{"compound": "Cu adatom on Al-terminated θ-CuAl2(211)", "system": "ideal cut, lowest-energy termination", "method": "r²SCAN", "remark": "not checked against measurements; a lower path may exist; this ideal face wouldn't be stable in equilibrium", "Vineyard attempt frequency along [-111] [THz]": 11, "magnitude of the imaginary frequency at the saddle point, along [-111] [THz]": 1.2}
{"compound": "lanthanum adatom on the Si termination of ThSi2-type LaSi2(112)", "system": "ideal cut, lowest-energy termination", "method": "r²SCAN", "remark": "not checked against measurements; uses lower magnetic states in which it wasn't relaxed; this ideal face wouldn't be stable in equilibrium", "Vineyard attempt frequency across [-110] [THz]": 23, "imaginary frequency of the transition state across [-110] (absolute value) [THz]": 1.5}